Computed values

crystal, space group, method, remark, enthalpy of formation [eV atom⁻¹]
Br5 Hf2 O1, "I4/mmm, no. 139", HSE, doubtful: it includes the strain energy of another functional's geometry, -1.7
Cu1 In2 P1 Se2, "I-4m2, no. 119", r²SCAN, -, -0.5